DFT results

| Formula | Symmetry | Functional | Calculated maximum gap around the Fermi energy [eV] | Calculated electronic gap between occupied and empty levels [eV] | measured |
|---|---|---|---|---|---|
| Ba₅Nb₄O₁₅ | P3̄m1, no. 164 | N12-SX | 4.400 | 4.400 | band gap 3.85 eV (layered perovskite) |